Task: estimate the rev-vdW-DF2 result for SiF2CH3 adspecies on the Si termination of tetragonal MoSi2(112).
Answer: shortest bond from adsorbate Si to surface Si 2.35 Å, C-H bond length within the adsorbate 1.10 Å, C-Si bond length within the adsorbate 1.86 Å and Si-F bond length within the adsorbate 1.61 Å